Simulation summary

BaSr3Co2Pd2N2 (Fmmm) (-0.5% biaxial strain in the (010) plane) was studied in PET-MAD-S 1.6 (machine-learned potential), where its min. optical phonon freq. at Γ (imag. as negative) equals -44.91 1/cm.
tetragonal Ti3Ir2Pt (P4/mmm) (ε_biax = -1.2% in the (001) plane) was studied in HSE06, where its density of states within about 0.2 eV of the Fermi energy equals 0.606 states/eV per atom, its elastic strain energy equals 5.217 meV per atom and its mean biaxial stress (tension positive) equals -5.000 GPa.
Within r2SCAN, rhombohedral Ca2HgO3 (R-3m) is found to have an electron effective mass m* of 0.80 m_0.
rhombohedral Zr2CAs (R3m) (constrained to the Ti2CAs lattice) was studied in TPSS, where its density of states within about 0.2 eV of the Fermi energy equals 0.539 states/eV per atom and its average electron speed at the Fermi level equals 4.494 10⁵ m/s.
Within PET-MAD-S 1.6 (machine-learned potential), rhombohedral MgPb4Se5 (R3m) is found to have a mean atomic volume of 35.9 Å3/atom.
orthorhombic LaBrI2 (Cmcm) was studied in rVV10, where its direction-averaged hole mass mh (harmonic mean) equals 0.679 m_0, its shear modulus (VRH average) equals 9.94 GPa, its Young's modulus (Voigt–Reuss–Hill average) equals 25.95 GPa and its ν_VRH equals 0.305.
Within PBEsol, orthorhombic Mn3FeNi2Ge2 (Fmmm) is found to have a net magnetization of 1.20 μB per atom.
tetragonal Ir5Pt3 (P4/mmm) (at 2.5 gigapascals) was studied in r2SCAN, where its density of states within about 0.2 eV of the Fermi energy equals 1.204 states/eV per atom.
Al4PAs2Sb (R3m) (+1% uniaxial strain along [0001]) was studied in PET-MAD-S 1.6 (machine-learned potential), where its orientation-averaged phonon thermal conductivity at 300 K equals 30.93 W m⁻¹ K⁻¹, its 300 K lattice thermal conductivity (LTC) transverse to the c axis equals 38.19 W m⁻¹ K⁻¹ and its mean κ_lat of the monoisotopic crystal at T = 300 K equals 31.19 W m⁻¹ K⁻¹.
orthorhombic MgZnPtO4 (Imma) was studied in PBEsol (remark: doubtful), where its one-third of the trace of the high-frequency dielectric tensor equals 5.283 and its directionally averaged long-wavelength refractive index equals 2.299.
trigonal Hf3S3Se2Te (P3m1) (ε_biax = +1.5% in the (0001) plane) was studied in rVV10, where its min. optical phonon freq. at Γ (imag. as negative) equals 17.98 1/cm.
Within HSE06, Heusler ZrPd2Al is found to have a min. optical phonon freq. at Γ (imag. as negative) of 49.21 1/cm.
rhombohedral Sb2S2Se (R-3m) was studied in r²SCAN+D3(BJ) (remark: without LO-TO splitting), where its highest-frequency Γ mode without LO–TO splitting equals 281 1/cm.
Within PET-OMat-S (machine-learned potential), MgInAlTe4 (I-4) (-1% uniaxial strain along [100]) is found to have a mean atomic volume of 34.8 Å3/atom.
Within PBEsol, rhombohedral GaAl6P4As3 (R3m) (ε_biax = -2% in the (11-20) plane) is found to have a cell parameter a of 3.881 Å, a c of 66.00 Å, a mass per unit volume of 3.302 g/cm³, an average distance from each atom to its closest neighbor of 2.359 Å, a smallest first-neighbour distance of aluminum of 2.337 Å and a largest Al–ligand distance in the first coordination shell of 2.422 Å.
Within HSE06, monoclinic MgAs4 (P21/c) is found to have a mean bond length at the As site for 2-fold coordination of 2.420 Å.